Computed values

Formula, Space group, System, Theory, Remark, Hf-177 isotropic HFCC [MHz], Dipolar ¹⁷⁷Hf hyperfine coupling constant T (A∥ = a_iso + 2T) [MHz]
monoclinic HfO2, P21/c, "Lu on Hf's site next to W on Hf's site, charge 0, spin 1/2, about C1 symmetry, nucleus: Hf with 7 O at 2.04 to 2.32 Å, 3.41 Å from the atom with the most spin", r²SCAN on HSE06 geometries, hardly checked against measurements for such a metal; the isotropic part lacks core polarization, 5.79, 0.71